Simulation summary

Calculations on a Bi-on-S substitution (Bi_S) (site 1 of 2) in S3Sc2 in Fddd, No. 70 (1 out of 24) with MACE-MPA-0 (machine-learned potential) yield a ΔE_sub of 3.41 eV.
Calculations on a Hf-on-Zr substitution (Hf_Zr) (site 2 of 2) in D024 Pt3Zr (1 out of 8) with GGA-PBEsol yield a ΔE_sub of -0.13 eV.
Calculations on Se substituting for As (site 6 of 6) in GaAlBAs3 in Pm (1 in 24) with PET-OMat-S (machine-learned potential) yield a ΔE_sub of 0.37 eV.
Calculations on I substituting for S (site 3 of 3) in La3AgSnS7 in P63 (1 in 28) with SevenNet-0 (machine-learned potential) yield a ΔE_sub of 0.45 eV.
Calculations on Cu substituting for Ni in NiSe in R-3m (1 in 14) with PET-OMat-S (machine-learned potential) (remark: doubtful: it includes the strain energy of another functional's geometry) yield a ΔE_sub of 0.36 eV.
With PET-OMat-S (machine-learned potential), we obtain for a Hg-on-Al substitution (Hg_Al) in delafossite AlCuO2 in R-3m, No. 166 (1 out of 7) a ΔE_sub of 8.48 eV.
Calculations on a Ge-on-O substitution (Ge_O) (site 7 of 9) in Ba2O9V3 in P21, No. 4 (1 out of 18) with r²SCAN (remark: doubtful) yield a ΔE_sub of 6.26 eV.
With r²SCAN+D3(BJ)-ATM, we obtain for N substituting for O (site 8 of 8) in HfTiSi2O8 in Pm (1 in 32) a ΔE_sub of 4.58 eV.